Computed values

Crystal & Space group & Case & Method & Result \\
\hline
Mg$_2$Ge$_3$O$_8$ & C2/m & T = 300 K & r²SCAN & lattice thermal conductivity along the a axis 14 W m-1 K-1; b-axis lattice thermal conductivity 19 W m-1 K-1; c-axis phonon thermal conductivity k$_{ph}$ 25 W m-1 K-1 \\
ErBi$_2$O$_4$I & P4/mmm & T = 600 K & r²SCAN & lattice thermal conductivity 2.5 W m-1 K-1; k$_L$ (no isotope scattering) 2.5 W m-1 K-1; phonon thermal conductivity κ$_{ph}$ in grains of size 100 nm 2.2 W m-1 K-1; lattice contribution to the thermal diffusivity 1.2 mm²/s; volumetric heat capacity at constant volume 2.18 MJ/(m³ K); anharmonic phonon linewidth as a percentage of phonon frequency (weighted by heat capacity) 7.3 \\
2H-copper scandium oxide & - & T = 600 K & r²SCAN & lattice thermal conductivity 11 W m-1 K-1; k$_L$ (no isotope scattering) 11 W m-1 K-1; phonon thermal conductivity κ$_{ph}$ in grains of size 100 nm 7.2 W m-1 K-1; lattice contribution to the thermal diffusivity 3.5 mm²/s; volumetric heat capacity at constant volume 3.04 MJ/(m³ K); anharmonic phonon linewidth as a percentage of phonon frequency (weighted by heat capacity) 3.5 \\
painite (CaAl$_9$ZrO$_{15}$(BO$_3$)) & - & T = 300 K & r²SCAN & lattice thermal conductivity 6.4 W m-1 K-1; k$_L$ (no isotope scattering) 6.5 W m-1 K-1; phonon thermal conductivity κ$_{ph}$ in grains of size 100 nm 4.7 W m-1 K-1; lattice contribution to the thermal diffusivity 2.2 mm²/s; volumetric heat capacity at constant volume 2.88 MJ/(m³ K); anharmonic phonon linewidth as a percentage of phonon frequency (weighted by heat capacity) 1.3 \\